1. Sc7As2Te2 (Imm2): TM (remark: doubtful: the average over energy may be far from the value at the Fermi level itself, and can even change the other way) electronic density of states near the Fermi level (within about 0.4 eV) 0.975 states/eV per atom
2. Ca₂Ag₄Zn₃Al (P4̄m2, no. 115), neutral vacant Ag site (Vac_Ag) (site 2 of 3), 30-atom cell, from the pure elements: GGA-PBEsol (remark: doubtful: it relaxed to a cell whose proportions differ from the given one's by over 8%) ΔE_f 0.90 eV
3. RbTiSe₂(001) surface (C2/c, no. 15), 11.0 Å film: DFT-LDA largest single-site spin moment (m_max) 1.245 Bohr magnetons
4. Au (Im-3m), Ti substituting for Au, 1 in 32: r²SCAN (remark: doubtful: it includes the strain energy of another functional's geometry) substitutional energy -1.01 eV
5. Sc₃Cu₂Zn (P3̄m1, no. 164), neutral interstitial O (Oᵢ), 36-atom cell, from the pure elements: MACE-MPA-0 (machine-learned potential) ΔE_f -4.45 eV
6. CrCdO₆I (P312, no. 149), neutral vacant O site (Vac_O), 27-atom cell, from the pure elements: GGA-PBEsol (remark: not the ground state; doubtful: the cell isn't fully relaxed) ΔE_f 1.51 eV
7. Mg₂Ag₂In (P4/mbm, no. 127): HISS (remark: doubtful) electronic density of states near the Fermi level (within about 0.2 eV) 0.198 states/eV per atom
8. Hf₂TiSe₂Te₄, 2D slab: HSE work function Φ 4.96 eV
9. ZrTaN₃(100) surface (Pnma, no. 62), 8.6 Å film: r²SCAN computed minimum direct band gap 0.991 eV
10. Zr₆C₅O (C2/m, no. 12), neutral vacant C site (Vac_C) (site 2 of 3), 36-atom cell: GGA-PBEsol electronic density of states near the Fermi level (within about 0.4 eV) 0.233 states/eV per atom
11. CaNi₄Sn₆(001) surface (I4̄2m, no. 121), 9.4 Å film: r²SCAN work function Φ 4.54 eV
12. Y₂AgSe(001) surface (Cmcm, no. 63), 6.2 Å film: r²SCAN surface energy γ 1.07 J m⁻²
13. SrMgPd2Ga (I-4m2), (100) surface, 4.2 Å film: r2SCAN+SOC work function Φ 3.13 eV
14. RbCl2 (I4/mmm), S substituting for Cl (6-fold site), 1 in 20: GGA-PBEsol total spin magnetic moment of the cell 1 Bohr magnetons, largest single-site spin moment (m_max) 0.369 Bohr magnetons
15. L21 GdPd₂In(110) surface, 9.5 Å film: PET-OMat-S (machine-learned potential) surface energy γ 0.76 J m⁻²
16. InB4PSb4 (I-4): N12 computed largest gap near E_F 0.752 eV, computed energy gap between occupied and unoccupied states 0.752 eV